Compound	Space group	Case	Functional	Remark	Result
bare W(110) slab	-	reaction HfCp(OMe)3 → C8H13HfO3* + H* (by C-H scission; HfCp(OMe)3 = (cyclopentadienyl)trimethoxohafnium) at a full inhibitor layer of acetic acid (bound by AcOH → C2H3O2* + ½ H2; 7.4 per nm²), less one molecule per cell,, in-plane cell area 1.48 nm², pressure of the gas 10 Pa	transition-state theory on rev-vdW-DF2//r2SCAN+rVV10	not checked against measurements; other bonds change too; with estimated vibrations	log10 of net reaction events per site per second at 150 °C, disregarding competing reactions -24.1; log10 of net reaction events per site per second at 250 °C, disregarding competing reactions -20.9; log10 of net reaction events per site per second at 350 °C, disregarding competing reactions -18.7
the transition state in the aqueous cleavage of the Sc-N bond of Sc(OH)2(H2O)-NHSc(OH)2(H2O) (a cluster model of ScN) by OH⁻	-	3 further explicit waters, etchant at 1 mol/L, hydrolysis; at this point: Sc-N breaks and H transfer	ωB97M-V/SMD//B3LYP-D4	-	Wiberg bond order (WBO) of the scandium–nitrogen bond to the leaving group 0.14; IAO partial charge of the central Sc 1.35 e; leaving N atom charge (IAO) -1.02 e
two-atom system of uncharged V and Se in free space	-	lowest-energy electronic solution found	scalar-relativistic r2SCAN	-	highest occupied molecular orbital energy at a separation of 1.2 Å -3.54 eV; highest occupied molecular orbital energy at a separation of 1.3 Å -3.55 eV; highest occupied molecular orbital energy at a separation of 1.4 Å -3.88 eV; highest occupied molecular orbital energy at a separation of 1.5 Å -3.74 eV; highest occupied molecular orbital energy at a separation of 1.6 Å -3.77 eV; highest occupied molecular orbital energy at a separation of 1.8 Å -4.05 eV
gas-phase dissociative electron attachment e⁻ + ZnH(tBu) → ZnH + tBu⁻	-	-	PBE0-D3(BJ)//ωB97X-D3(BJ)	not checked against measurements	thermochemical reaction threshold ΔE(0 K) 2.58 eV
YAG (Y3Al5O12)	Ia-3d	Zr on Y's site	DD-RSH-CAM	this method missed its lab check	q_max (stable charge states) 1 e
Cu2O(100) with 5.6 bridging OH per 100 Å² (model for the native oxide on copper)	-	reaction RuCp2 → C10H9Ru* + H* (by C-H scission; RuCp2 = bis(cyclopentadienyl)ruthenium), surface cell area 1.43 nm²	r2SCAN+rVV10	-	dTS(H–O) of the bond formed in the reaction 1.30 Å; dTS(C–Cu) of the bond formed in the reaction 2.01 Å; C–H separation at the saddle point for the bond that breaks 1.34 Å; lower limit on the imaginary-mode wavenumber at the TS 1156 cm-1
the gas-phase dissociation Ru(EtCp)Me(CO)⁺ → RuMe(CO) + EtCp⁺	-	-	ωB97M-V//ωB97X-D3(BJ)	not checked against measurements; a ground state's spin is unsure	fragmentation energy at 0 K 4.69 eV
hydroxyl-terminated α-Al2O3(0001) at a bridging OH coverage of 15.3 nm⁻²	-	C atom (in C13H17HfO; bonded to 3 H and C; C-C 1.50 Å) of the adsorbed product of the step O-H* + Hf(MeCp)2Me(OMe) → O-Hf(MeCp)2(OMe)* + CH4, coverage 0.73 × 10¹⁴ cm⁻²	HSE06 ΔSCF on r2SCAN+rVV10 geometries	its lab check passed, but had no case like this; the product may have lower forms	C 1s XPS binding energy referred to the vacuum level of the surface before adsorption and calibrated to a single measured peak 289.27 eV